Calculated properties

Compound & Theory & Remark & Result \\
\hline
C15 NdMg$_2$(111)/monoclinic As$_2$Te$_3$(100) & r2SCAN+rVV10 & this method failed a lab check: work of separation & interfacial work of separation 1.61 J m⁻² \\
Tl(0001) on BaO-ended BaZrO3(001) (cubic perovskite structure) & r2SCAN+rVV10 & this method failed a lab check: a work of adhesion's change between two substrates & interfacial work of separation 0.57 J m⁻²; W$_{ad}$ (capped at 2γ_metal) 0.57 J m⁻²; Young contact angle θ$_Y$ 77 ° \\
cubic LiZn(100)/orthorhombic CaNb$_2$O$_4$(100) & r2SCAN+rVV10 & this method failed a lab check: work of separation & interfacial work of separation 1.20 J m⁻² \\
monoclinic Bi$_2$Se$_3$O$_{10}$(100)/orthorhombic GdAlO$_3$(001) & r2SCAN+rVV10 & - & interfacial work of separation 0.82 J m⁻²; shortest nearest-neighbor distance across the interface 1.81 angstrom; dipole-induced potential shift at the interface 1.07 eV \\
Hf(0001) coating on LiNbO$_3$(11−20) & r2SCAN+rVV10 & the interface didn't stay intact; this method failed its lab check & interfacial work of separation 2.89 J m⁻²; W$_{ad}$ (capped at 2γ_metal) 2.89 J m⁻²; Young contact angle θ$_Y$ 71 ° \\
chalcopyrite ZnSnSb$_2$(110)/half-Heusler TaRuSb(110) & r2SCAN+rVV10 & - & interfacial work of separation 2.27 J m⁻²; shortest nearest-neighbor distance across the interface 2.63 angstrom; dipole-induced potential shift at the interface -0.08 eV \\
Fm-3m Ag(111) on Pcca BiGaO3(100) & r2SCAN+rVV10 & this method failed a lab check: work of separation & interfacial work of separation 0.75 J m⁻² \\
tetragonal PdHg(101)/orthorhombic Ag$_2$SO$_4$(001) & r2SCAN+rVV10 & this method failed a lab check: work of separation & interfacial work of separation 1.06 J m⁻² \\
cubic RuAl(111)/rhombohedral B(10-11) & r2SCAN+rVV10 & this method failed a lab check: work of separation & interfacial work of separation 4.24 J m⁻² \\
Fm-3m ZrN(100) on Im-3m Ta(100) & r2SCAN+rVV10 & - & interfacial work of separation 4.92 J m⁻²; shortest nearest-neighbor distance across the interface 2.13 angstrom; ΔΦ (ZrN relative to Ta) -1.78 eV \\
P6/mmm SrAg5(0001) on P-4m2 InGaP2(100) [zincblende (110)] & r2SCAN+rVV10 & this method failed a lab check: work of separation & interfacial work of separation 1.37 J m⁻² \\
hexagonal WSe$_2$(0001)/rhombohedral Sb$_2$Te$_2$Se(0001) & r2SCAN+rVV10 & - & interfacial work of separation 0.29 J m⁻²; shortest nearest-neighbor distance across the interface 3.66 angstrom; dipole-induced potential shift at the interface -0.01 eV \\